Computed values

| Formula | Symmetry | Case | Theory | Result |
|---|---|---|---|---|
| MoO$_{3}$ | Pnna, orthorhombic | N incorporated on the O sublattice (next to 2 Mo), 1/24 substitution | TASK | net spin moment of the cell 0.988 μB; largest spin moment on one atom 0.639 μB |
| Cd$_{5}$PbS$_{3}$Te$_{3}$ | Cm, monoclinic | neutral S-on-Te antisite defect (next to 4 Cd), 36 atoms/cell | GW (G₀W₀@PBEsol) | calculated widest gap near the Fermi level 1.507 eV; calculated gap between filled and empty levels 1.507 eV |
| AlAuCuInTe$_{4}$ | I$\bar{4}$, tetragonal | - | PET-OMat-S (machine-learned potential) | transverse speed of sound in a polycrystal 1.687 km/s; elastic Debye temperature 179.2 K |
| As$_{2}$O$_{3}$ | C2, monoclinic | two-dimensional crystal, 2L | PET-MAD-S 1.6+D3(BJ) (machine-learned potential) | cleavage energy 0.22 J/m2 |
| GeNi$_{3}$S$_{4}$ | I$\bar{4}$2m, tetragonal | - | r2SCAN | density of states within about 0.4 eV of the Fermi level 0.732 states/eV per atom |
| As$_{4}$Au$_{2}$Ba$_{3}$Zn$_{2}$ | P$\bar{3}$m1, trigonal | Mg incorporated on the Au sublattice, 1/6 substitution | r2SCAN | substitution energy 0.73 eV |
| K4BeP2 | R-3m | (11-20) surface, 8.3 Å film | r2SCAN | ionization energy 2.74 eV |
| AsCuSe$_{2}$ | Pna2$_{1}$, orthorhombic | (1 0 0) surface plane, 7.6 Å thin film | HSE06 | calculated smallest direct gap 1.204 eV |
| Hf$_{5}$NbRu$_{4}$ | P4/mmm, tetragonal | (1 1 0) surface plane, 9.1 Å thin film | r2SCAN | mean distance to the nearest neighbour 2.716 Å; distance between the film's outermost nuclei 6.871 Å; shortest distance between two atoms 2.645 Å |
| Bi$_{2}$CoHf$_{4}$ | C2/c, monoclinic | Ir incorporated on the Co sublattice, 1/4 substitution | HSE03 | density of states within about 0.4 eV of the Fermi level 0.550 states/eV per atom |
| Al$_{5}$As$_{4}$GaSb$_{2}$ | P2, monoclinic | Sn incorporated on the Al sublattice (site 1 of 3), 1/10 substitution | r2SCAN | lattice constant a 5.908 Å; lattice constant b 5.872 Å; lattice constant c 9.256 Å; mean distance from the doped site to its 4 nearest neighbours 2.731 Å; change in volume per atom 2.410 % |
| Ba$_{2}$SeTe | P4/mmm, tetragonal | - | HSE06 | lattice constant a 4.847 Å; lattice constant c 6.858 Å; density 4.960 g/cm³; mean distance to the nearest neighbour 3.427 Å; shortest distance between two atoms 3.427 Å |